Calculated properties

MgCd4O5 (space group I4/m), +2% uniaxial strain along [100], other dimensions held
functional: r2SCAN
remark: doubtful: two programs disagree under PBEsol
energy relative to the unstrained structure: 3.013 meV per atom

Cu₂Sr₂O₅ (space group Pbam, #55), -2.4% uniaxial deformation along [100]
functional: PET-OMAD-S (machine-learned potential)
energy relative to the unstrained structure: 2.736 meV per atom
uniaxial stress (tension positive): -3.020 GPa

HfBa₂OS₃ (space group Immm, #71), (001) biaxial strain, ε = +1%
functional: SevenNet-0 (machine-learned potential)
energy relative to the unstrained structure: 2.568 meV per atom
mean biaxial stress (tension positive): 1.637 GPa

CuFe₂Zr₃ (space group Cmmm, #65), (001) biaxial strain, ε = -1%
functional: EAM (force field)
energy relative to the unstrained structure: 1.141 meV per atom
mean biaxial stress (tension positive): -1.045 GPa

In3GaTe2Se2 (space group R3m), -2.4% biaxial strain in the (0001) plane
functional: PET-OMat-S+D3(BJ) (machine-learned potential)
energy relative to the unstrained structure: 8.385 meV per atom
mean biaxial stress (tension positive): -1.884 GPa

ScY₃O₆ (space group R3, #146), +1.6% uniaxial deformation along [0001]
functional: r2SCAN
energy relative to the unstrained structure: 1.622 meV per atom
uniaxial stress (tension positive): 2.371 GPa

Mg2Hg6S5Se3 (space group P3m1), +2.4% biaxial strain in the (11-20) plane
functional: PBEsol
energy relative to the unstrained structure: 6.464 meV per atom
mean biaxial stress (tension positive): 1.736 GPa

Zr₆Ag₇F₃₁ (space group R3̄, #148), -1% uniaxial deformation along [112̄0]
functional: PBEsol
energy relative to the unstrained structure: 0.315 meV per atom
uniaxial stress (tension positive): -0.812 GPa

SnGe₅SeTe₅ (space group Cm, #8), -3% uniaxial deformation along [001]
functional: PET-OMat-S (machine-learned potential)
energy relative to the unstrained structure: 3.496 meV per atom
uniaxial stress (tension positive): -1.266 GPa

Ca3WO6 (space group P21/c), +1% biaxial strain in the (100) plane
functional: PBEsol
energy relative to the unstrained structure: 1.691 meV per atom
mean biaxial stress (tension positive): 2.359 GPa

Li2TlAsS4 (space group I-42m), +1% biaxial strain in the (100) plane
functional: PET-OMat-S (machine-learned potential)
energy relative to the unstrained structure: 0.535 meV per atom
mean biaxial stress (tension positive): 0.354 GPa

HfNiGa (space group P-62m), -1.5% biaxial strain in the (0001) plane
functional: PET-OMat-S (machine-learned potential)
energy relative to the unstrained structure: 2.218 meV per atom
mean biaxial stress (tension positive): -1.419 GPa